Calculated properties

Compound, Case, Method, d(As–Ga) [Å], Bond length between surface As and adsorbate Hf [Å]
pristine GaAs(110), "surface As atom (bonded to 3 Ga, and to Hf of the adsorbate; 0.2 Å below the adsorbate-free surface's top heavy atom; one of 2 alike) beside intact adsorbed HfCl4, coverage 0.74 per nm²", r²SCAN+rVV10, 2.44, 2.96